Calculated properties

According to r2SCAN+rVV10, MoCl5 adsorbed on a full inhibitor layer of (dimethylamino)trimethylsilane (bound by SiMe3(NMe2) + H* → SiC3H9* + C2H7N; 2.8 per nm²) on a-SiO₂ slab with 4.1 surface OH per nm² (surface cell area 1.45 nm²) (remark: one patch of a glass that a learned potential made; the slab has a lower form) has a shortest distance from the molecule's Cl to an inhibitor's H of 2.87 Å, a height of the precursor's Mo above the undisturbed layer's top heavy atom of 1.3 Å and a net Bader charge of the adsorbed molecule of -0.01 e.